DFT results

crystal  space group  system  functional  theoretical largest Eg near the Fermi energy [eV]  theoretical energy separation between the highest filled and lowest empty states [eV]
Cd5Hg3Se2Te6  Pmm2, #25  Br incorporated on the Te sublattice (Br_Te) (site 2 of 4), 1 out of 12  hybrid DFT (HSE06)  0.680  0.000
YSc5Ga2N8  Cm, #8  Zn incorporated on the Ga sublattice (Zn_Ga) (6-fold site), 1 out of 6  DFT (PBEsol)  0.607  0.000
LaLuSc2O6  Imm2, #44  Cl incorporated on the O sublattice (Cl_O) (site 3 of 3), 1 out of 18  hybrid DFT (HSE06)  5.255  0.000
Zn8AgSe9  P1, #1  short dopant–dopant distance  hybrid DFT (HSE06)  1.920  0.000